Relaxed structures from a DFT study of the gas-phase insertion SiH3N(CH3)2 + SiHCl → CH3N(CH3)SiH2SiH2Cl

They can include metastable forms and fragments. Learned potentials proposed many of the starting structures.

A free molecule (2 C, 1 Cl, 10 H, 1 N and 2 Si atoms, singlet), relaxed in ωB97X-D3(BJ):
16
pbc="F F F"
C 0.854 1.065 -1.232
H 0.185 0.97 -2.102
H 1.635 0.282 -1.314
H 1.355 2.047 -1.302
N 0.096 0.967 0.002
C 0.902 1.133 1.2
H 1.376 2.131 1.206
H 1.703 0.374 1.28
H 0.271 1.054 2.098
Si -1.342 0.028 0.032
H -2.207 0.421 -1.116
H -2.044 0.274 1.319
Si -0.905 -2.265 -0.123
H -0.291 -2.657 -1.418
H -2.08 -3.143 0.116
Cl 0.493 -2.681 1.352

The reactants' complex (2 C, 1 Cl, 10 H, 1 N and 2 Si atoms, singlet), relaxed in ωB97X-D3(BJ):
16
pbc="F F F"
C 0.824 0.417 -1.267
H 1.826 -0.03 -1.379
H 0.201 0.095 -2.112
H 0.911 1.514 -1.271
N 0.222 -0.059 0.001
C 0.958 0.502 1.161
H 2.022 0.241 1.071
H 0.849 1.599 1.199
H 0.562 0.06 2.085
Si -1.524 0.409 0.079
H -1.962 0.476 1.483
H -1.535 1.791 -0.478
H -2.322 -0.479 -0.783
Si 0.487 -2.049 -0.005
H -0.426 -2.131 -1.224
Cl -1.093 -2.358 1.44
